Computed values

InGaS2Se [Cmc21] (-2.25% uniaxial strain along [010]) was studied in DFT-LDA, where its energy relative to the unstrained cell equals 1.419 meV/atom and its uniaxial stress, positive in tension equals -0.952 GPa.